{"formula": "orthorhombic K2GeSiS4", "sg": "Pmn21", "xc": "HSE06", "calculated least direct gap [eV]": 3.11, "calculated band gap with spin-orbit coupling [eV]": 3.05, "density [g/cm³]": 2.15, "energy above competing phases [meV/atom]": 124}